Q: What does r2SCAN give for Ca3Y2UN6 in C2/m?
A: The field gradient Vzz (Y) is 5.18 ×10²¹ V/m², the field gradient's asymmetry (Y) is 0.05, the field gradient Vzz (U) is 14.8 ×10²¹ V/m² and the field gradient's asymmetry (U) is 0.11.

Task: estimate the r2SCAN result for HfMo6O24Tl8 in C2/m.
Answer: field gradient Vzz (Hf) 9.32 ×10²¹ V/m², field gradient's asymmetry (Hf) 0.86, quadrupole coupling size (Hf) 759 MHz and highest NQR line (Hf) 150 MHz